Simulation summary

Calculations on the recoil ejection of SiF from the surface of chlorine-terminated silicon (111) surface (one Cl per topmost atom) after replacing 0.9 chlorine atoms per square nanometer with fluorine (1.15 nm² cell, 0 K, initial velocity along the outward normal given to the whole SiF unit, which is anchored by 3 Si-Si bonds and whose Si sits 2.07 Å below the top atom) with r2SCAN (remark: Bader's method divides the host's own bonds unreliably) yield a Bader partial charge on the recoil silicon atom before it is kicked of 0.77 e and an average Bader charge on the bonded Si neighbours prior to recoil of 0.08 e.